quartz (silicon(IV) oxide) (space group P3₂21), carbon incorporated on the oxygen sublattice complexed with a vacant oxygen site, M_tot = 0 μ_B at q = +2, M_tot = 1 μ_B at q = +1 by HISS (remark: an unsure charge correction) → ΔQ (+2/+1) 2.35 amu^½ Å, peak atomic displacement for the +2/+1 charge-state pair 0.23 Å
surface-fluorinated monoclinic HfO₂(001) bearing 7.6 bridging fluorine atoms per square nanometer, surface Hf atom (bonded to 4 O and 2 F, and to O of the adsorbate; 1.0 Å below the adsorbate-free surface's top heavy atom; one of 2 alike) beside reacted Si(OEt)4 (split into C6H15O3Si (on Hf and O) and C2H5O (on Hf)), adsorbed at an areal density of 0.95/nm² by HSE06 ΔSCF on r²SCAN+rVV10 geometries (remark: its lab check passed, but had no case like this; one of several forms of this termination; the surface is metastable, as it has a lower form; other products may be lower; less sure for a transition metal in a compound) → ΔBE(Hf 4f7/2) vs. the substrate peak 0.23 eV